SnNaAs (#186) | PET-MAD-S 1.6+D3(BJ) (machine-learned potential) | formation energy per atom -0.43 eV atom⁻¹
W₂InScO₈ (#164) | r2SCAN | formation energy per atom -2.45 eV atom⁻¹